[harmonic transition-state theory on optB88-vdW//rev-vdW-DF2] reaction Ru(CH2CHCH2)2(cod)* + H* → Ru(CH2CHCH2)(cod)* + CH3CHCH2* on Ru(0001), cod: 1,5-cyclooctadiene (remark: the same calculation in rev-vdW-DF2 missed its lab check on barriers): log₁₀(k_1/s⁻¹), forward step, per site with θ = 1 for each adsorbed reactant, T = 200 °C = 1.3, log₁₀(k_1/s⁻¹), forward step, per site with θ = 1 for each adsorbed reactant, T = 300 °C = 3.6, log₁₀(k_1/s⁻¹), forward step, per site with θ = 1 for each adsorbed reactant, T = 400 °C = 5.1, log₁₀(k_−1/s⁻¹), reverse step, per site with θ = 1 for each reacting adsorbate, T = 300 °C = -13.3
[harmonic transition-state theory on RPBE//rev-vdW-DF2] elementary step CH3C(CH2)CH2* + O* → CH3C(CH)CH2* + OH* on Mo(110): log₁₀(k_1/s⁻¹), forward step, per site with θ = 1 for each adsorbed reactant, T = 200 °C = -0.8, log₁₀(k_1/s⁻¹), forward step, per site with θ = 1 for each adsorbed reactant, T = 300 °C = 1.6, log₁₀(k_1/s⁻¹), forward step, per site with θ = 1 for each adsorbed reactant, T = 400 °C = 3.3, log₁₀(k_−1/s⁻¹), reverse step, per site with θ = 1 for each reacting adsorbate, T = 300 °C = 8.0